Calculated properties

With r²SCAN, we obtain for CaSn2Yb (space group #123) a ρ of 6.91 g/cm^3, a signed distance to the hull of all other phases (positive above) of 45 meV/atom, an atomisation energy per atom of 3.35 eV per atom and a DOS(EF) of 0.42 per eV per atom.
Calculations on Ni3P (space group #146) with r²SCAN yield a ρ of 7.99 g/cm^3, an atomisation energy per atom of 4.67 eV per atom and a DOS(EF) of 0.573 per eV per atom. Experiment gives Ni3P (I-4) a density of 7.66 g/cm³ (X-ray).
Calculations on AsF6Sb (space group #43) with PBEsol yield a ρ of 3.84 g/cm^3.
With r²SCAN, we obtain for Nb2Ta (space group #139) a ρ of 11.27 g/cm^3, a signed distance to the hull of all other phases (positive above) of 4 meV/atom, an atomisation energy per atom of 6.94 eV per atom and a DOS(EF) of 1.31 per eV per atom.
Calculations on SrUO4 (space group Pbcm) with r²SCAN yield a ρ of 7.22 g/cm^3 and an atomisation energy per atom of 6.54 eV per atom.
With r²SCAN, we obtain for Ga2PtRh (space group #4) a ρ of 12.55 g/cm^3, a signed distance to the hull of all other phases (positive above) of 46 meV/atom, an atomisation energy per atom of 4.87 eV per atom and a DOS(EF) of 0.46 per eV per atom.
Calculations on AuBiYb (space group #186) with r²SCAN+rVV10 yield a ρ of 12.66 g/cm^3, a signed distance to the hull of all other phases (positive above) of 56 meV/atom, an atomisation energy per atom of 3.61 eV per atom and a DOS(EF) of 0.25 per eV per atom.
Calculations on Ca3BC2H (space group P4/mmm) with r²SCAN yield a ρ of 2.42 g/cm^3, a signed distance to the hull of all other phases (positive above) of 94 meV/atom, an atomisation energy per atom of 4.56 eV per atom and a DOS(EF) of 0.19 per eV per atom.
With r²SCAN, we obtain for Br3H4In2N (space group #111) a ρ of 4.24 g/cm^3, a signed distance to the hull of all other phases (positive above) of 26 meV/atom and an atomisation energy per atom of 2.92 eV per atom.
With r²SCAN, we obtain for Ca3NTl (space group #221) a ρ of 4.73 g/cm^3, a signed distance to the hull of all other phases (positive above) of 27 meV/atom, an atomisation energy per atom of 3.39 eV per atom and a DOS(EF) of 0.55 per eV per atom.
Calculations on ClHg (space group #139) with r²SCAN+rVV10 yield a ρ of 7.32 g/cm^3, a signed distance to the hull of all other phases (positive above) of -86 meV/atom and an atomisation energy per atom of 1.77 eV per atom. In experiments on it, the density is 7.15 g/cm³ (298 K) and the cohesive energy is 631.21 kJ/mol for Hg2Cl2 (enthalpy of atomisation at 298.15 K).
With r²SCAN, we obtain for LiN3 (space group #12) a ρ of 1.90 g/cm^3, a signed distance to the hull of all other phases (positive above) of 52 meV/atom and an atomisation energy per atom of 4.15 eV per atom. Experiment gives it a density of 1.83 g/cm³ (298 K).
Calculations on AlHLi (space group #123) with r²SCAN+rVV10 yield a ρ of 1.71 g/cm^3, a signed distance to the hull of all other phases (positive above) of 131 meV/atom, an atomisation energy per atom of 2.76 eV per atom and a DOS(EF) of 0.16 per eV per atom.
With r²SCAN, we obtain for Ca3Zn (space group Cmcm) a ρ of 2.24 g/cm^3. In experiments on Ca3Zn (Cmcm), the density is 2.2 g/cm³ (Re3B type, X-ray density, X-ray diffraction).
With r²SCAN, we obtain for HfNiRh6 (space group #123) a ρ of 12.58 g/cm^3, an atomisation energy per atom of 5.80 eV per atom and a DOS(EF) of 1.039 per eV per atom.
With r²SCAN+rVV10, we obtain for Nd3HfAs5 (space group P63/mcm) a ρ of 7.99 g/cm^3, a signed distance to the hull of all other phases (positive above) of 96 meV/atom and a DOS(EF) of 0.25 per eV per atom.
With r²SCAN, we obtain for LiMoO4Rb (space group #7) a ρ of 3.18 g/cm^3, a signed distance to the hull of all other phases (positive above) of 5 meV/atom and an atomisation energy per atom of 5.07 eV per atom.
Calculations on KLaSe2 (space group R-3m) with r²SCAN+rVV10 yield a ρ of 4.38 g/cm^3, a signed distance to the hull of all other phases (positive above) of -104 meV/atom and an atomisation energy per atom of 4.74 eV per atom.
With r²SCAN, we obtain for Au2InSc (space group #225) a ρ of 12.02 g/cm^3, a signed distance to the hull of all other phases (positive above) of 17 meV/atom, an atomisation energy per atom of 4.00 eV per atom and a DOS(EF) of 0.43 per eV per atom.
Calculations on Lu7Ni2Te2 (space group #44) with r²SCAN+rVV10 yield a ρ of 10.06 g/cm^3, a signed distance to the hull of all other phases (positive above) of -15 meV/atom, an atomisation energy per atom of 4.98 eV per atom and a DOS(EF) of 0.75 per eV per atom.
Calculations on ScCoSi3 (space group Cmmm) with PBE yield a ρ of 4.09 g/cm^3, a signed distance to the hull of all other phases (positive above) of 9 meV/atom, an atomisation energy per atom of 5.17 eV per atom and a DOS(EF) of 0.48 per eV per atom.
Calculations on BaHf2SnO6 (space group R3m) with r²SCAN+rVV10 yield a ρ of 8.16 g/cm^3, a signed distance to the hull of all other phases (positive above) of 93 meV/atom and an atomisation energy per atom of 6.84 eV per atom.
Calculations on K2PbCr2O8 (space group R-3m) with r²SCAN yield a ρ of 4.40 g/cm^3, a signed distance to the hull of all other phases (positive above) of -15 meV/atom and an atomisation energy per atom of 4.62 eV per atom.
With r²SCAN, we obtain for TaSeS (space group R3m) a ρ of 7.60 g/cm^3, a signed distance to the hull of all other phases (positive above) of 21 meV/atom, an atomisation energy per atom of 5.53 eV per atom and a DOS(EF) of 0.56 per eV per atom.